Within r2SCAN+rVV10, At4Cl (P1, #1) is found to have a nearest neighbours (At–Cl) of 2.56 Å and a nearest neighbours (At–At) of 2.99 Å.

Within r²SCAN, PdAu6Zn8 intermetallic (R-3, #148) is found to have an absorption of a small sphere in water (400 to 700 nm) of 21 μm²/μm³ and an absorption of a small sphere in water (700 to 1350 nm) of 2.6 μm²/μm³.

PdZnIn intermetallic (Cmcm, #63) was studied in r²SCAN, where its plasma frequency equals 6.28 eV, its rms Fermi velocity equals 9.70 ×10⁵ m/s, its resistivity times mean free path equals 12.7 ×10⁻¹⁶ Ω m², its lowest plasma frequency equals 5.02 eV, its highest plasma frequency equals 7.44 eV and its resistivity times mean free path along best axis equals 9.95 ×10⁻¹⁶ Ω m².

Within r2SCAN shifted to the HSE06 gap, LiCs2PO4 (Cmc2_1, #36) is found to have an onset of direct absorption at 1 per μm of 7.09 eV, a calculated onset above band gap of 0.80 eV, an onset of direct absorption at 10 per μm of 7.32 eV, a direct absorption at 589 nm of 0.00 per μm and an efficiency of an ideal solar cell 0.5 μm thick by direct absorption of 0.0 %.

Within r²SCAN, Ca3Al2 (P42/mnm) is found to have a volume of 28.9 Å³ per atom.

Cs2NaAs (cesium sodium arsenide) (P6_3/mmc, #194) was studied in r2SCAN+rVV10, where its gap slope with pressure equals 145 meV/GPa, its calculated gap slope with log volume equals -1.99 eV, its calculated least direct gap slope with log volume equals -2.17 eV and its hydrostatic bulk modulus equals 13.7 GPa.

Within r²SCAN, YPdGe (Imm2) is found to have an elastic constant (C11) of 202 GPa, an elastic constant (C12) of 54.3 GPa, an elastic constant (C13) of 108 GPa, an elastic constant (C22) of 150 GPa, an elastic constant (C23) of 66.2 GPa and an elastic constant (C33) of 191 GPa.

C12H14Cl2Te (P-1, #2) was studied in r2SCAN+rVV10, where its volume equals 11.3 Å³ per atom.

Within r²SCAN, MgCu2Au6 intermetallic (C2/m, #12) is found to have an absorption of a small sphere in water (400 to 700 nm) of 27 μm²/μm³ and an absorption of a small sphere in water (700 to 1350 nm) of 1.5 μm²/μm³.

Within r2SCAN+U, Tl2UPuBr8 (thallium uranium plutonium bromide) (P2/m, #10) is found to have a largest spin moment within a sphere of 4.80 μB.

Within r²SCAN, Ba2NdCu3O6 (barium neodymium copper oxide) (P4/mmm, #123) is found to have a hydrostatic bulk modulus of 96.3 GPa.

MnCuSr2O3S (P4/nmm, #129) was studied in r²SCAN, where its permittivity at 633 nm (ε1) equals 5.3 and its permittivity at 633 nm (ε2) equals 0.74.

Within r2SCAN+rVV10, BiSr4AsO (I4mm, #107) is found to have a field gradient Vzz (Bi) of -5.83 ×10²¹ V/m², a field gradient's asymmetry (Bi) of 0.00, a quadrupole coupling size (Bi) of 59.5 MHz, a highest NQR line (Bi) of 9.92 MHz, a field gradient Vzz (As) of -3.14 ×10²¹ V/m² and a field gradient's asymmetry (As) of 0.00.

Within r²SCAN, V12Pt3Al intermetallic (Pmmm, #47) is found to have a hydrostatic bulk modulus of 200 GPa.

Within r²SCAN, PdTiF6 (R-3) is found to have an elastic constant (C15) of -10.8 GPa.

Within r2SCAN+U, PuSbO5 (C2/c, #15) is found to have an electrons per atom (filled shells, Pu 6d) of 1.4, a band centre from the valence band top (filled shells, Pu 6d) of -3.20 eV, an electrons per atom (filled shells, Pu 5f) of 4.7, a band centre from the valence band top (filled shells, Pu 5f) of -1.27 eV, an electrons per atom (filled shells, Sb 5s) of 0.7 and a band centre from the valence band top (filled shells, Sb 5s) of -8.17 eV.